Calculated properties

r2SCAN predicts that the (010) surface of Ba2MgO3 (space group C2/c) has an ionization energy of 2.93 eV. r2SCAN predicts that the (110) face of Ca4ZrTi3Si4O20 (space group P-1) has an ionization energy of 6.73 eV. r2SCAN+rVV10 gives the (100) face of PbGa2Te4 (space group I422) an ionization energy of 5.81 eV. r2SCAN predicts that the (111) face of LuBiTe3 (space group Fddd) has an ionization energy of 5.58 eV. r2SCAN gives the (010) face of Sc2S3 (space group Fddd) an ionization energy of 5.83 eV. r2SCAN+rVV10 gives the (010) face of Al9Sb7Te3 (space group Cm) an ionization energy of 4.66 eV. r2SCAN+U predicts that the (110) face of trirutile NiSb2O6 has an ionization energy of 7.25 eV. r2SCAN+rVV10 predicts that the (001) surface of Ba4Bi2O (space group I4/mmm) has an ionization energy of 3.07 eV.